Task: estimate the HSE06 result for Mg on the Hf site next to W on the Hf site in monoclinic hafnium oxide in P2$_1$/c, no. 14 (-2 charge state, S = 1, near-C1 symmetry).
Answer: total hafnium spin population 0.07 electrons, total magnesium spin population 0.00 electrons, total oxygen spin population 0.43 electrons and total tungsten spin population 1.50 electrons

Task: estimate the HSE06 result for Sc on Hf's site next to Si on Hf's site in HfZrO4 in Pc (polar orthorhombic phase, Hf and Zr in alternate (001) planes, charge 0, spin 1/2, about C1 symmetry) (remark: a lower, rearranged state exists).
Answer: total hafnium spin population 0.00 electrons, total oxygen spin population 1.02 electrons, total scandium spin population 0.00 electrons, total silicon spin population -0.01 electrons and total zirconium spin population -0.01 electrons

Q: What does PBEsol on HSE06 geometries give for P on the Si site next to Y on the Hf site in zircon-type hafnium silicate (charge state -1, total spin 1/2, approximate point group C1) (remark: this charge is never the stable one)?
A: The total hafnium spin population is 0.06 electrons, the total oxygen spin population is 0.48 electrons, the total phosphorus spin population is 0.45 electrons, the total silicon spin population is 0.01 electrons and the total yttrium spin population is 0.00 electrons.